{"compound": "technetium ruthenium carbide (Tc₂Ru₃C)", "space_group": "P6̄m2", "method": "time-dependent r2SCAN", "energy loss at the strongest EEL peak by time-dependent density functional theory [eV]": 30.1}